DFT results

crystal; space group; system; theory; remark; surface binding energy per adsorbed O atom with respect to ½ O2 (negative if favourable, not ZPE-corrected) [eV]
CoSi2 (cobalt disilicide); No. 225; free-standing 0.61 nm thick (111) film, 6 atomic layers thick, terminated on each side by Si 0.77 Å above the next Co plane before relaxation, ordered top-side O adsorption at 8.2×10¹⁴ atoms/cm²; r²SCAN; not checked against measurements; -2.48
Ir (iridium); No. 225; free-standing 1.11 nm thick (111) film, 5 layers of atoms, upper face decorated with ordered oxygen adatoms at an areal density of 7.8 nm⁻²; RPBE on rescaled r2SCAN geometries; not checked against measurements; -1.33
Ru (ruthenium); No. 194; free-standing 1.71 nm thick (0001) film, 8 layers of atoms, upper face decorated with ordered oxygen adatoms at an areal density of 7.9 nm⁻²; PBEsol on rescaled r2SCAN geometries; not checked against measurements; -2.91
MoSi2 (molybdenum disilicide); No. 139; free-standing 1.17 nm thick (001) film, 9 atomic layers thick, terminated on each side by Si 1.29 Å above the next Mo plane before relaxation, ordered top-side O adsorption at 9.7×10¹⁴ atoms/cm²; RPBE on rescaled r2SCAN geometries; "not checked against measurements; partly reconstructed from the ideal cut"; -2.68